DFT results

| Compound | Space group | Functional | RPBE activation energy for NH₃ dissociation from the gas phase [eV] | RPBE activation energy for NH₃* dissociation [eV] | ETS for NH₃ dissociation in RPBE [eV] | DFT-RPBE adsorption energy Ead of molecularly adsorbed NH₃ [eV] | Final-state energy EFS for NH₃ dissociation (adjacent fragments, RPBE) [eV] |
|---|---|---|---|---|---|---|---|
| (101̄) CaCu₃LaNi surface | Cm | RPBE | 0.43 | 0.97 | 0.43 | -0.54 | -0.71 |